First-principles data

Calculations on the (013) facet of Re3H (#71) with r²SCAN+rVV10 yield a surface energy per unit area of 1.8 J m-2.

With r²SCAN+rVV10, we obtain for the (10-11) surface of SrIn2P2 (P63/mmc) (remark: may be polar) a surface energy per unit area of 0.9 J m-2.

Calculations on the (120) facet of Rb2Ag5Au5 (#47) with r2SCAN yield a surface energy per unit area of 0.7 J m-2.

With r2SCAN, we obtain for the (21-30) surface of hexagonal YAlO3 (P63/mmc) a surface energy per unit area of 1.0 J m-2.

With r2SCAN, we obtain for the (001) facet of LaYNb2O2N4 (#26) a surface energy per unit area of 1.5 J m-2.

With r²SCAN+rVV10, we obtain for the (20-25) surface of TiSnCl6 (R-3) a surface energy per unit area of 0.2 J m-2.

Calculations on the (11-1) facet of SrBi2O4 (#15) with r²SCAN+rVV10 yield a surface energy per unit area of 0.5 J m-2.

With r2SCAN, we obtain for the (102) facet of HoScPd (#62) a surface energy per unit area of 1.3 J m-2.